First-principles data

With LDA, we obtain for tetragonal AgAuAl2Se4 (I-4) a calculated minimum direct band gap of 0.499 eV.
Calculations on trigonal GaAl5SbAs5 (P3m1) with GW (G₀W₀@HSE06) yield a calculated minimum direct band gap of 1.376 eV.
Calculations on monoclinic Al2TeSSe (Cc) (lattice parameters set to Ga2TeSSe values) with TASK yield a calculated minimum direct band gap of 3.826 eV.
Calculations on chalcopyrite BeSiN2 (I-42d) (at 10 GPa) with r²SCAN yield a calculated minimum direct band gap of 4.217 eV.